Relaxed structures from a DFT study of these cases:
- Au on Si's site with added H near the interface of Si4O5N2 on Si(001)
- Au on Si's site near the interface of Si4O5N2 on Si(001)

They can include metastable forms and reference structures, such as a clean host or a free molecule. Learned potentials proposed many of the starting structures, and made any amorphous part.

A periodic cell (AuH6N22O54Si153, charge +3), relaxed in r2SCAN:
236
Lattice="11.5491 0 0 0 11.5491 0 -0.5436 -0.5228 28.8671" pbc="T T T"
O 10.907 7.297 0.169
O 0.384 11.354 0.324
O 3.298 11.333 0.351
Si 10.286 11.426 0.478
Si 2.191 3.552 0.626
Si 9.286 3.852 0.551
O 5.144 6.023 0.594
Si 4.572 7.537 0.642
Si 4.946 11.264 0.604
Si 5.197 3.277 0.799
Si 9.456 7.448 0.985
Si 2.266 7.588 0.989
Si 1.835 11.355 1.12
Si 9.543 1.798 1.806
O 5.544 8.078 1.84
Si 5.466 5.231 2.027
Si 1.783 5.525 2.012
Si 9.527 9.58 1.951
Si 5.486 1.465 2.139
Si 1.821 1.841 2.241
Si 9.364 5.52 2.222
Si 5.521 9.663 2.293
Si 1.801 9.404 2.377
Si 7.58 1.724 3.258
Si 11.332 1.868 3.397
Si 7.381 5.608 3.407
Si 11.39 5.561 3.402
Si 7.604 9.663 3.389
Si 3.636 5.552 3.488
Si 11.311 9.473 3.494
Si 3.689 1.724 3.616
Si 3.661 9.567 3.734
Si 7.485 3.657 4.725
Si 7.487 7.614 4.692
Si 7.573 -0.057 4.817
Si 11.35 7.5 4.792
Si 11.348 11.454 4.779
Si 3.685 3.688 4.911
Si 11.361 3.715 4.851
Si 3.692 7.502 4.863
Si 3.632 11.445 5.049
Si 9.4 3.714 6.147
Si 9.396 7.543 6.115
Si 1.648 -0.098 6.242
Si 5.649 -0.112 6.213
Si 9.46 -0.09 6.191
Si 1.728 3.69 6.218
Si 5.635 3.677 6.2
Si 1.723 7.543 6.164
Si 5.632 7.56 6.168
Si 5.635 5.631 7.536
Si 9.408 5.641 7.527
Si 1.702 9.482 7.513
Si 5.612 9.488 7.532
Si 9.438 9.484 7.492
Si 1.706 1.794 7.601
Si 5.613 1.779 7.582
Si 9.443 1.813 7.561
Si 1.732 5.634 7.56
Si 3.641 9.506 8.839
Si 3.664 1.783 8.898
Si 7.522 1.79 8.929
Si 11.348 1.808 8.947
Si 3.686 5.633 8.889
Si 7.515 5.642 8.935
Si 11.342 5.632 8.903
Si 7.528 9.499 8.893
Si 11.348 9.495 8.883
Si 3.649 -0.15 10.235
Si 3.643 7.603 10.208
Si 11.348 7.592 10.238
Si 7.539 -0.141 10.282
Si 11.348 -0.147 10.28
Si -0.181 3.712 10.296
Si 3.67 3.694 10.257
Si 7.508 3.703 10.275
Si 7.526 7.598 10.265
Si 1.755 -0.136 11.636
Si 5.56 -0.096 11.598
Si 1.766 3.675 11.64
Si 5.579 3.717 11.629
Si 9.425 3.66 11.613
Si 1.734 7.533 11.599
Si 9.452 7.61 11.621
Si 5.545 7.669 11.582
Si 9.446 -0.139 11.68
Si 9.476 5.623 12.844
Si 5.524 5.727 12.857
Si 1.766 9.466 12.95
Si 5.563 1.781 13.008
Si 1.746 5.606 12.971
Si 5.618 9.592 13
Si 1.735 1.757 13.055
Si 9.435 1.777 13.052
Si 9.432 9.498 13.053
Si 7.509 5.8 14.044
Si -0.223 5.437 14.258
Si 3.679 5.723 14.32
Si -0.194 1.7 14.438
Si 7.469 1.739 14.385
Si 3.67 1.773 14.423
Si -0.125 9.41 14.41
Au 3.687 9.382 14.538
Si 7.508 9.64 14.536
Si 7.324 3.881 15.281
Si -0.134 7.356 15.54
Si 7.514 7.558 15.599
Si -0.179 -0.243 15.805
Si -0.284 3.601 15.833
Si 3.596 3.812 15.751
Si 3.756 -0.121 15.885
Si 7.626 -0.004 16.058
Si 3.716 7.448 16.051
Si 9.051 3.864 16.764
Si 5.611 4.43 16.81
Si 9.474 7.09 16.8
H 1.764 1.635 16.98
Si 5.801 6.793 17.005
Si 1.633 6.864 17
Si 1.74 0.131 17.058
Si 1.68 4.328 17.085
Si 5.619 -0.066 17.369
N 9.29 5.43 17.418
Si 9.691 -0.052 17.492
O 8.294 2.755 17.776
O 5.388 10.087 18.243
O 6.029 3.934 18.341
O 1.317 7.835 18.277
N 5.655 1.331 18.446
N 9.764 7.633 18.425
O 10.253 1.115 18.519
O 6.321 6.934 18.536
O 9.454 10.223 18.459
Si 6.903 2.588 18.628
O 1.982 3.667 18.55
Si 9.709 6.003 18.967
Si 1.85 -0.075 19.409
Si 9.377 8.932 19.443
O 11.151 5.449 19.457
O 3.409 8.649 19.549
N 3.568 -0.123 19.62
Si 4.43 9.915 19.581
Si 1.802 8.361 19.732
Si 4.542 1.304 19.821
Si 7.153 7.042 19.936
Si 10.865 1.314 20.04
N 1.048 1.466 19.955
Si 1.926 3.017 20.05
N 7.794 8.652 20.034
O 7.409 2.308 20.123
N 8.497 5.905 20.141
N 1.191 9.979 20.093
N 3.487 2.509 20.581
O 1.369 7.083 20.711
O 7.549 -0.316 20.803
Si 0.449 5.687 20.836
O 10.371 9.016 20.77
O 5.405 9.678 20.842
O 10.588 -0.02 20.894
O 10.146 2.499 20.882
O 1.325 4.276 20.971
H 6.139 6.809 20.961
Si 7.013 9.733 21.095
Si -0.116 10.19 21.207
Si 7.055 1.17 21.255
N 5.373 1.148 21.363
Si 9.02 5.628 21.755
N 10.753 5.853 22.04
H 2.908 0.514 22.1
Si 3.886 1.606 22.098
O 8.622 4.14 22.236
Si 9.264 2.662 22.266
O 8.017 1.631 22.464
O 8.101 6.691 22.561
O 7.328 9.269 22.624
O 0.513 10.39 22.692
Si 7.233 7.81 23.331
O 5.644 7.428 23.369
O 10.208 2.437 23.545
O 3.948 2.05 23.662
Si 10.965 6.156 23.73
H 1.243 4.702 23.763
O 10.801 7.741 24.075
Si 1.004 10.896 24.184
H 7.074 4.369 24.34
N 0.866 5.46 24.318
O 3.223 8.098 24.339
O 2.518 -0.074 24.372
O 9.647 5.527 24.463
O 0.068 0.565 24.669
Si 4.702 7.514 24.682
Si 3.577 1.034 24.922
Si 10.487 1.676 24.94
N 7.837 7.741 24.932
N 0.874 9.486 25.136
N 7.107 4.946 25.169
Si 8.384 6.076 25.32
Si 10.902 8.756 25.343
O 4.914 0.271 25.427
O 4.592 6.03 25.37
O 9.786 9.919 25.422
Si 2.194 8.507 25.546
O 9.197 0.932 25.582
N 5.377 8.62 25.822
O 10.971 2.807 25.976
Si 1.351 5.557 25.97
Si 7.06 8.829 26.036
N 7.272 10.551 26.024
O 3.022 1.942 26.143
Si 5.726 5.148 26.155
O 1.81 7.084 26.229
Si 8.898 11.025 26.219
O 2.474 4.474 26.408
Si 5.938 -0.079 26.646
O 10.868 7.923 26.727
O 2.954 9.386 26.664
N 5.092 3.671 26.785
Si 3.4 3.285 26.997
N 0.007 5.266 27.021
N 8.865 6.145 26.951
Si 4.451 9.105 27.163
O 6.501 1.295 27.304
Si -0.402 3.628 27.341
O 6.279 6.031 27.418
Si 10.453 6.517 27.425
O 7.448 8.382 27.56
O 9.23 11.03 27.82
Si 6.082 2.754 27.9
Si 7.613 6.793 27.935
N 5.097 10.545 27.883
O 0.715 2.824 28.187
O 4.378 7.905 28.23
O 9.901 3.608 28.346
O 7.425 3.458 28.467
H 1.192 7.326 28.511
N 3.188 2.98 28.727

A periodic cell (AuH6N22O54Si153, net moment 1 μB), relaxed in r2SCAN:
236
Lattice="11.5491 0 0 0 11.5491 0 -0.5436 -0.5228 28.8671" pbc="T T T"
O 10.909 7.289 0.158
O 0.382 11.329 0.296
O 3.291 11.304 0.32
Si 10.287 11.406 0.49
Si 2.193 3.541 0.639
Si 9.294 3.834 0.578
O 5.141 6.007 0.59
Si 4.934 11.232 0.625
Si 4.559 7.516 0.65
Si 5.198 3.269 0.822
Si 9.462 7.43 0.998
Si 2.256 7.572 1.007
Si 1.832 11.332 1.115
Si 9.543 1.772 1.809
O 5.528 8.052 1.846
Si 5.456 5.219 2.037
Si 1.771 5.506 2.007
Si 9.53 9.564 1.952
Si 5.466 1.44 2.132
Si 1.817 1.811 2.221
Si 9.354 5.504 2.232
Si 5.51 9.644 2.291
Si 1.797 9.404 2.376
Si 7.562 1.699 3.26
Si 11.332 1.837 3.409
Si 11.383 5.535 3.421
Si 7.366 5.589 3.419
Si 7.594 9.631 3.388
Si 3.622 5.539 3.495
Si 11.314 9.435 3.509
Si 3.672 1.704 3.624
Si 3.662 9.547 3.742
Si 7.462 3.627 4.729
Si 7.468 7.589 4.706
Si 7.553 -0.088 4.819
Si 11.327 7.473 4.804
Si 11.332 11.426 4.785
Si 3.659 3.667 4.908
Si 11.343 3.682 4.857
Si 3.668 7.488 4.868
Si 3.61 11.431 5.051
Si 9.378 7.497 6.13
Si 1.707 3.659 6.235
Si 5.602 3.655 6.205
Si 9.374 3.673 6.16
Si 1.704 7.506 6.181
Si 5.607 7.533 6.183
Si 5.625 11.408 6.224
Si 9.443 11.416 6.197
Si 1.635 11.414 6.257
Si 9.366 5.599 7.543
Si 1.678 9.444 7.528
Si 9.409 9.438 7.502
Si 5.582 9.458 7.548
Si 1.676 1.762 7.618
Si 5.576 1.758 7.588
Si 9.402 1.769 7.575
Si 1.702 5.604 7.579
Si 5.605 5.603 7.551
Si 3.634 1.735 8.923
Si 7.476 1.754 8.947
Si 3.655 5.606 8.918
Si 11.304 5.588 8.919
Si 11.324 9.44 8.892
Si 3.613 9.464 8.869
Si 7.505 9.451 8.904
Si 11.311 1.752 8.963
Si 7.479 5.612 8.96
Si 7.461 -0.186 10.284
Si 3.646 3.656 10.272
Si 7.478 3.674 10.3
Si 11.329 3.665 10.308
Si 11.304 7.542 10.261
Si 3.615 7.566 10.26
Si 7.448 7.559 10.305
Si 11.315 11.342 10.293
Si 3.617 11.355 10.272
Si 9.383 -0.153 11.642
Si 1.732 3.609 11.648
Si 9.4 3.658 11.647
Si 1.687 7.483 11.63
Si 9.394 7.6 11.627
Si 5.522 11.295 11.647
Si 5.55 3.665 11.657
Si 5.5 7.659 11.67
Si 1.712 11.321 11.661
Si 9.456 5.636 12.887
Si 5.493 5.679 12.903
Si 5.59 1.674 12.961
Si 9.452 1.747 13.044
Si 1.726 5.535 12.982
Si 1.608 9.389 13.008
Si 9.229 9.517 13.025
Si 1.732 1.684 13.051
Si 5.327 9.512 13.203
Si 7.481 5.765 14.087
Si 3.715 1.546 14.347
Si 7.493 1.659 14.35
Si -0.215 5.518 14.295
Si 11.182 9.5 14.289
Si 3.646 5.483 14.356
Si -0.177 1.753 14.458
Si 7.355 9.595 14.516
Au 3.34 9.283 14.753
Si 7.458 3.783 15.248
Si -0.247 7.52 15.482
Si 3.807 3.496 15.635
Si 7.357 7.534 15.647
Si -0.21 -0.211 15.796
Si 3.703 -0.177 15.928
Si -0.138 3.698 15.858
Si 7.598 -0.05 16.048
Si 1.801 8.149 16.443
Si 3.315 6.425 16.514
Si 5.755 4.298 16.748
Si 9.161 3.862 16.759
Si 9.395 7.139 16.791
H 1.622 1.746 17
Si 2.058 4.216 16.981
Si 5.657 6.618 17.047
Si 1.707 0.246 17.052
Si 5.598 -0.055 17.349
N 9.242 5.461 17.385
Si 9.681 -0.034 17.486
O 8.394 2.76 17.792
O 1.355 8.536 17.993
O 6.109 3.888 18.334
O 5.4 10.109 18.266
N 9.756 7.645 18.434
O 10.283 1.11 18.543
N 5.712 1.324 18.462
O 2.153 3.703 18.534
O 9.433 10.246 18.47
Si 6.99 2.557 18.615
O 6.267 6.85 18.556
Si 9.671 6.004 18.928
Si 1.852 0.043 19.392
O 11.09 5.388 19.406
Si 9.361 8.953 19.44
N 3.578 -0.055 19.619
Si 1.759 8.566 19.562
O 3.39 8.719 19.566
Si 4.426 9.971 19.58
Si 4.587 1.347 19.815
Si 7.123 7.028 19.921
Si 10.888 1.387 20.045
N 1.067 1.579 19.974
Si 1.992 3.097 20.035
N 7.772 8.644 20.027
O 7.486 2.28 20.118
N 8.481 5.904 20.129
N 1.184 10.125 20.121
O 1.263 7.189 20.369
N 3.532 2.554 20.609
Si 0.44 5.759 20.708
O 7.577 -0.326 20.837
O 10.357 9.103 20.767
O 10.168 2.578 20.883
O 1.389 4.404 20.901
O 5.392 9.718 20.855
O 10.601 0.088 20.96
H 6.143 6.822 20.986
Si 7.001 9.73 21.091
Si -0.127 10.274 21.215
Si 7.094 1.17 21.257
N 5.413 1.177 21.366
Si 9.043 5.657 21.727
N 10.789 5.915 21.985
H 2.947 0.528 22.098
Si 3.921 1.623 22.097
Si 9.289 2.691 22.267
O 8.662 4.177 22.258
O 8.044 1.657 22.47
O 8.128 6.709 22.553
O 7.315 9.267 22.624
O 0.485 10.409 22.72
Si 7.241 7.808 23.326
O 5.655 7.41 23.373
O 10.229 2.436 23.549
O 3.977 2.05 23.67
H 1.33 4.798 23.7
Si 10.989 6.183 23.69
O 10.819 7.765 24.049
Si 1.006 10.906 24.198
H 7.088 4.379 24.316
N 0.876 5.473 24.301
O 3.235 8.079 24.339
O 2.522 -0.063 24.368
O 9.676 5.553 24.436
O 0.079 0.573 24.711
Si 4.716 7.497 24.689
Si 3.591 1.035 24.926
N 7.849 7.74 24.924
Si 10.483 1.677 24.95
N 0.89 9.486 25.142
N 7.128 4.942 25.154
Si 8.405 6.076 25.306
Si 10.913 8.758 25.335
O 4.916 0.254 25.432
O 4.611 6.007 25.364
O 9.796 9.919 25.422
Si 2.207 8.498 25.547
O 9.188 0.92 25.569
N 5.387 8.599 25.827
O 10.936 2.81 25.994
Si 1.357 5.548 25.962
Si 7.068 8.817 26.038
N 7.273 10.539 26.024
O 3.033 1.943 26.142
Si 5.747 5.127 26.154
O 1.822 7.074 26.224
Si 8.898 11.017 26.228
O 2.486 4.466 26.386
Si 5.934 -0.098 26.662
O 10.878 7.909 26.707
O 2.973 9.376 26.655
N 5.107 3.658 26.787
N 8.879 6.136 26.935
Si 3.408 3.283 27.011
N 0.015 5.258 27.007
Si 4.462 9.084 27.177
O 6.492 1.28 27.309
Si -0.398 3.625 27.361
O 6.3 6.016 27.408
Si 10.463 6.508 27.421
O 7.465 8.364 27.554
O 9.226 11.024 27.821
Si 6.087 2.741 27.924
Si 7.633 6.774 27.939
N 5.105 10.52 27.891
O 0.736 2.817 28.171
O 4.374 7.868 28.221
O 7.453 3.429 28.45
O 9.924 3.626 28.383
H 1.197 7.306 28.52
N 3.194 2.979 28.726

A periodic cell (AuH6N22O54Si153, charge -2, net moment 1 μB), relaxed in r2SCAN:
236
Lattice="11.5491 0 0 0 11.5491 0 -0.5436 -0.5228 28.8671" pbc="T T T"
O 10.898 7.295 0.161
O 0.384 11.345 0.281
O 3.292 11.319 0.303
Si 10.289 11.417 0.492
Si 2.189 3.556 0.642
Si 9.289 3.844 0.574
O 5.131 6.021 0.576
Si 4.557 7.533 0.64
Si 4.934 11.249 0.618
Si 5.193 3.282 0.822
Si 9.453 7.449 1.003
Si 2.259 7.589 1.007
Si 1.834 11.348 1.105
Si 9.549 1.785 1.804
O 5.547 8.072 1.816
Si 5.456 5.238 2.028
Si 1.777 5.523 2.008
Si 9.537 9.582 1.956
Si 5.472 1.451 2.123
Si 1.824 1.823 2.215
Si 9.357 5.517 2.228
Si 5.52 9.66 2.279
Si 1.805 9.425 2.37
Si 7.567 1.713 3.252
Si 11.343 1.854 3.402
Si 7.367 5.606 3.41
Si 11.389 5.557 3.418
Si 7.599 9.652 3.386
Si 3.632 5.555 3.495
Si 11.326 9.456 3.507
Si 3.68 1.716 3.618
Si 3.675 9.561 3.732
Si 7.469 3.643 4.715
Si 7.479 7.608 4.701
Si 7.565 -0.067 4.815
Si 11.363 3.699 4.847
Si 11.342 7.497 4.804
Si 11.349 11.446 4.781
Si 3.678 3.678 4.901
Si 3.682 7.507 4.867
Si 3.626 11.443 5.046
Si 9.387 3.696 6.131
Si 9.391 7.531 6.125
Si 9.46 -0.105 6.188
Si 1.73 3.676 6.229
Si 5.62 3.662 6.202
Si 1.72 7.53 6.183
Si 5.623 7.551 6.182
Si 5.641 11.423 6.222
Si 1.654 11.431 6.254
Si 5.627 5.613 7.54
Si 9.396 5.615 7.509
Si 1.696 9.469 7.538
Si 9.423 9.476 7.503
Si 1.708 1.78 7.613
Si 5.603 1.766 7.592
Si 9.429 1.806 7.552
Si 1.731 5.621 7.572
Si 5.598 9.477 7.553
Si 3.662 1.745 8.932
Si 7.519 1.764 8.937
Si 11.334 1.788 8.94
Si 3.685 5.634 8.916
Si 7.52 5.621 8.923
Si 11.324 5.615 8.895
Si 3.635 9.491 8.882
Si 7.52 9.486 8.911
Si 11.334 9.478 8.896
Si 11.341 7.557 10.237
Si 3.642 -0.173 10.301
Si 7.49 -0.151 10.314
Si 11.347 -0.149 10.283
Si -0.178 3.697 10.291
Si 3.683 3.68 10.263
Si 7.523 3.689 10.271
Si 3.647 7.589 10.269
Si 7.487 7.56 10.26
Si 9.44 3.628 11.624
Si 1.771 3.666 11.645
Si 5.605 3.714 11.629
Si 1.696 7.562 11.62
Si 9.422 7.569 11.587
Si 5.572 7.706 11.635
Si 1.714 -0.199 11.665
Si 5.552 -0.18 11.687
Si 9.431 -0.177 11.66
Si 9.476 5.601 12.851
Si 5.52 5.726 12.86
Si 1.764 1.74 13.038
Si 5.574 1.78 12.998
Si 1.764 5.608 12.966
Si 1.741 9.438 13.028
Si 9.354 9.447 13.021
Si 9.467 1.728 13.056
Si 5.5 9.543 13.181
Si 7.508 5.767 14.054
Si -0.205 5.429 14.258
Si -0.247 9.368 14.258
Si -0.141 1.663 14.443
Si 7.499 1.712 14.372
Si 3.692 1.936 14.413
Si 3.689 5.764 14.352
Si 7.501 9.616 14.476
Au 3.564 9.566 14.587
Si 7.346 3.839 15.295
Si -0.099 7.373 15.52
Si 7.514 7.551 15.596
Si 3.609 3.88 15.728
Si -0.066 11.201 15.722
Si 3.921 0.161 15.819
Si -0.247 3.574 15.828
Si 3.73 7.536 15.926
Si 7.708 -0.03 16.044
Si 2.094 10.492 16.298
Si 9.5 7.081 16.746
Si 9.093 3.846 16.754
Si 5.64 4.44 16.799
Si 5.754 6.786 16.951
Si 1.712 6.86 16.958
Si 1.693 4.357 17.072
Si 5.662 0.009 17.304
Si 9.825 -0.066 17.437
N 9.319 5.422 17.408
O 8.35 2.777 17.838
H 1.386 -0.07 18.095
O 5.385 10.15 18.187
O 1.342 7.754 18.314
O 6.059 3.957 18.361
N 9.779 7.633 18.402
O 10.337 1.113 18.516
N 5.732 1.343 18.498
O 1.964 3.619 18.543
O 6.296 6.956 18.515
O 9.547 10.248 18.472
Si 6.939 2.623 18.647
Si 9.723 6.011 18.933
Si 9.409 8.938 19.402
Si 1.836 -0.045 19.497
O 11.149 5.455 19.48
Si 4.432 9.953 19.499
N 3.556 -0.088 19.59
O 3.43 8.669 19.551
Si 1.828 8.359 19.72
Si 4.565 1.319 19.792
Si 7.159 7.07 19.868
Si 10.888 1.314 20.041
N 7.815 8.68 19.992
N 1.065 1.495 20.072
Si 1.94 3.034 20.051
N 8.508 5.932 20.123
O 7.419 2.372 20.175
N 1.228 9.964 20.167
N 3.511 2.53 20.587
O 7.576 -0.291 20.816
Si 0.468 5.71 20.829
O 1.388 7.101 20.756
O 10.371 9.004 20.773
O 5.416 9.723 20.776
O 10.605 -0.023 20.904
O 10.139 2.485 20.892
H 6.187 6.86 20.945
O 1.357 4.31 20.984
Si 7.017 9.753 21.037
Si 7.055 1.192 21.249
Si -0.117 10.173 21.208
N 5.377 1.14 21.368
Si 9.026 5.641 21.721
N 10.758 5.863 22.04
H 2.912 0.518 22.097
Si 3.892 1.61 22.072
O 8.64 4.155 22.237
Si 9.254 2.664 22.257
O 8.002 1.644 22.487
O 8.11 6.677 22.576
O 7.304 9.261 22.579
O 0.467 10.389 22.725
Si 7.226 7.813 23.297
O 5.637 7.42 23.363
O 10.193 2.436 23.552
O 3.941 2.052 23.65
H 1.306 4.785 23.719
Si 10.96 6.161 23.719
O 10.798 7.748 24.075
Si 0.988 10.903 24.189
H 7.071 4.395 24.321
N 0.861 5.466 24.319
O 3.218 8.088 24.336
O 2.504 -0.065 24.375
O 9.657 5.536 24.479
O 0.063 0.574 24.699
Si 4.702 7.511 24.679
Si 3.573 1.045 24.91
Si 10.473 1.683 24.946
N 7.829 7.755 24.909
N 0.872 9.49 25.146
N 7.107 4.956 25.161
Si 8.381 6.094 25.31
Si 10.899 8.759 25.344
O 4.904 0.271 25.419
O 4.595 6.026 25.366
O 9.782 9.922 25.425
Si 2.192 8.507 25.546
O 9.187 0.93 25.587
N 5.371 8.62 25.812
O 10.947 2.814 25.986
Si 1.347 5.556 25.971
Si 7.052 8.834 26.022
N 7.262 10.556 26.012
O 3.024 1.956 26.131
Si 5.73 5.145 26.159
O 1.811 7.084 26.227
Si 8.889 11.023 26.232
O 2.477 4.478 26.398
Si 5.922 -0.081 26.649
O 2.96 9.391 26.647
O 10.869 7.923 26.723
N 5.095 3.673 26.785
N 8.86 6.163 26.939
Si 3.4 3.29 27.012
N 0.001 5.269 27.011
Si 4.451 9.101 27.167
O 6.481 1.298 27.294
Si -0.405 3.632 27.355
O 6.286 6.036 27.409
Si 10.447 6.518 27.425
O 7.443 8.386 27.542
O 9.214 11.02 27.823
Si 6.076 2.754 27.923
Si 7.616 6.801 27.945
N 5.097 10.536 27.876
O 0.728 2.833 28.174
O 4.362 7.88 28.202
O 7.442 3.442 28.449
O 9.903 3.625 28.357
H 1.196 7.316 28.52
N 3.188 2.985 28.723

A periodic cell (AuH6N22O54Si153, charge +1), relaxed in HSE06:
236
Lattice="11.5491 0 0 0 11.5491 0 -0.5436 -0.5228 28.8671" pbc="T T T"
O 10.917 7.291 0.17
O 3.297 11.328 0.335
O 0.388 11.359 0.32
Si 10.297 11.423 0.509
Si 9.298 3.838 0.569
O 5.141 6.036 0.604
Si 4.937 11.253 0.622
Si 2.197 3.566 0.653
Si 4.566 7.545 0.67
Si 5.186 3.293 0.825
Si 9.472 7.452 0.999
Si 2.267 7.596 1.028
Si 1.841 11.359 1.127
Si 9.559 1.793 1.817
O 5.538 8.077 1.865
Si 5.46 5.245 2.039
Si 1.791 5.532 2.024
Si 9.549 9.584 1.961
Si 5.476 1.462 2.13
Si 1.836 1.838 2.233
Si 9.372 5.52 2.221
Si 5.524 9.671 2.291
Si 1.81 9.432 2.386
Si 7.575 1.728 3.251
Si 11.348 1.872 3.407
Si 7.383 5.615 3.406
Si 11.396 5.569 3.417
Si 7.611 9.662 3.383
Si 3.64 5.572 3.505
Si 11.329 9.467 3.515
Si 3.693 1.735 3.628
Si 3.68 9.581 3.743
Si 7.484 3.659 4.713
Si 7.489 7.619 4.691
Si 7.573 -0.053 4.807
Si 11.351 -0.085 4.776
Si 11.366 3.719 4.847
Si 11.344 7.506 4.802
Si 3.69 3.698 4.908
Si 3.688 7.524 4.868
Si 3.631 -0.086 5.052
Si 9.395 3.72 6.137
Si 9.394 7.541 6.121
Si 1.652 -0.094 6.244
Si 5.652 -0.105 6.209
Si 9.464 -0.084 6.182
Si 1.731 3.698 6.217
Si 5.639 3.687 6.197
Si 1.722 7.544 6.173
Si 5.634 7.567 6.17
Si 9.437 1.826 7.546
Si 5.641 5.637 7.534
Si 9.399 5.64 7.525
Si 1.691 9.489 7.511
Si 5.61 9.496 7.528
Si 9.429 9.491 7.482
Si 1.703 1.805 7.595
Si 5.62 1.789 7.576
Si 1.728 5.639 7.56
Si 3.636 9.515 8.832
Si 3.666 1.794 8.886
Si 7.527 1.797 8.928
Si 11.338 1.821 8.933
Si 3.687 5.635 8.883
Si 7.517 5.642 8.94
Si 11.335 5.634 8.904
Si 7.528 9.506 8.887
Si 11.337 9.502 8.874
Si 3.64 -0.134 10.219
Si 3.639 7.605 10.195
Si 11.34 7.597 10.228
Si 7.533 -0.136 10.278
Si 11.328 -0.129 10.254
Si -0.181 3.719 10.298
Si 3.675 3.7 10.254
Si 7.508 3.706 10.283
Si 7.524 7.604 10.261
Si 1.726 -0.107 11.591
Si 5.552 -0.091 11.582
Si 1.773 3.689 11.642
Si 5.578 3.716 11.636
Si 9.429 3.661 11.619
Si 1.725 7.553 11.582
Si 9.45 7.613 11.619
Si 5.543 7.664 11.565
Si 9.442 -0.139 11.674
Si 9.477 5.629 12.847
Si 5.521 5.733 12.858
Si 1.805 9.512 12.89
Si 1.736 1.762 13.043
Si 5.56 1.774 13.008
Si 1.754 5.63 12.969
Si 5.577 9.59 12.97
Si 9.436 1.772 13.05
Si 9.439 9.5 13.055
Si 7.507 5.793 14.042
Si -0.214 5.451 14.255
Si 3.688 5.762 14.332
Si -0.188 1.71 14.431
Si 7.474 1.727 14.377
Si 3.667 1.758 14.418
Si -0.095 9.418 14.39
Au 3.648 9.328 14.527
Si 7.483 9.627 14.525
Si 7.328 3.867 15.277
Si -0.107 7.366 15.543
Si 7.512 7.545 15.603
Si 3.599 3.817 15.741
Si -0.177 -0.237 15.795
Si -0.276 3.611 15.826
Si 3.747 -0.151 15.883
Si 7.617 -0.014 16.054
Si 3.758 7.483 16.114
Si 9.061 3.866 16.753
Si 5.623 4.417 16.797
Si 9.486 7.087 16.788
Si 1.737 0.138 17.05
H 1.795 1.641 16.983
Si 1.66 6.848 17.002
Si 5.816 6.758 17.021
Si 1.687 4.338 17.079
Si 5.606 -0.075 17.36
N 9.303 5.429 17.421
Si 9.689 -0.055 17.479
O 8.297 2.751 17.763
O 6.027 3.912 18.334
O 1.336 7.811 18.29
O 5.389 10.086 18.25
N 5.653 1.323 18.44
N 9.761 7.632 18.419
O 10.253 1.1 18.526
O 1.979 3.664 18.547
O 9.461 10.22 18.45
Si 6.906 2.575 18.608
O 6.343 6.909 18.553
Si 9.715 6.008 18.964
Si 1.853 -0.074 19.395
Si 9.385 8.934 19.433
O 11.152 5.462 19.471
N 3.57 -0.122 19.618
O 3.418 8.651 19.567
Si 4.434 9.92 19.582
Si 1.814 8.356 19.732
Si 4.544 1.305 19.808
Si 7.173 7.043 19.94
Si 10.871 1.302 20.037
N 1.05 1.464 19.953
Si 1.926 3.017 20.039
N 7.806 8.657 20.037
O 7.417 2.29 20.102
N 1.203 9.975 20.087
N 8.517 5.915 20.152
N 3.485 2.503 20.576
O 1.381 7.085 20.724
O 7.552 -0.32 20.829
Si 0.457 5.692 20.84
O 10.385 9.018 20.756
O 5.411 9.684 20.842
O 10.606 -0.028 20.897
O 10.153 2.474 20.898
O 1.329 4.277 20.966
H 6.162 6.822 20.975
Si 7.016 9.728 21.099
Si 7.054 1.172 21.244
Si -0.098 10.184 21.2
N 5.374 1.156 21.348
Si 9.036 5.633 21.762
N 10.766 5.863 22.05
H 2.919 0.5 22.093
Si 3.887 1.6 22.086
O 8.649 4.139 22.231
Si 9.266 2.654 22.272
O 8.001 1.647 22.458
O 8.102 6.683 22.569
O 7.321 9.253 22.624
O 0.53 10.38 22.686
Si 7.229 7.799 23.336
O 5.643 7.419 23.378
O 3.956 2.04 23.649
O 10.186 2.419 23.565
Si 10.967 6.161 23.741
H 1.246 4.711 23.761
O 10.805 7.742 24.091
Si 1.011 10.89 24.179
N 0.862 5.456 24.325
O 3.233 8.08 24.347
O 2.515 -0.058 24.368
H 7.088 4.361 24.361
O 9.643 5.536 24.459
O 0.06 0.548 24.654
Si 4.713 7.505 24.7
Si 3.587 1.039 24.921
N 7.831 7.741 24.934
Si 10.489 1.659 24.956
N 0.886 9.479 25.131
N 7.117 4.948 25.181
Si 8.387 6.084 25.328
O 4.914 0.263 25.424
O 4.614 6.023 25.384
Si 10.914 8.753 25.361
O 9.792 9.906 25.459
O 9.21 0.912 25.608
Si 2.203 8.493 25.55
N 5.378 8.615 25.834
O 10.991 2.784 25.987
Si 1.351 5.546 25.977
Si 7.058 8.829 26.046
N 7.271 10.55 26.036
O 3.045 1.957 26.134
Si 5.743 5.144 26.177
O 1.812 7.072 26.224
Si 8.9 11.012 26.256
O 2.479 4.468 26.398
Si 5.927 -0.085 26.659
O 10.897 7.911 26.734
O 2.961 9.369 26.662
N 5.102 3.675 26.802
N 8.879 6.161 26.949
Si 3.408 3.291 27.015
N 0.006 5.252 27.018
Si 4.454 9.099 27.183
O 6.474 1.295 27.308
Si -0.4 3.615 27.355
O 6.305 6.029 27.428
Si 10.467 6.511 27.434
O 7.455 8.38 27.56
O 9.221 11.018 27.849
Si 6.074 2.749 27.932
Si 7.634 6.797 27.947
N 5.093 10.539 27.887
O 0.714 2.836 28.212
O 4.376 7.904 28.247
O 9.885 3.595 28.327
O 7.427 3.428 28.492
H 1.207 7.313 28.539
N 3.187 2.996 28.73
